compound, symmetry, theory, result
AuSnTe₄, "P2/m, #10", r²SCAN+rVV10, mean Bader basin volume (Au) 25.3 Å³; mean Bader basin volume (Sn) 23.5 Å³; mean Bader basin volume (Te) 35.8 Å³
B₂OsW₂, "Pnnm, #58", DFT (r2SCAN), resistivity times mean free path along worst axis 20.2 ×10⁻¹⁶ Ω m²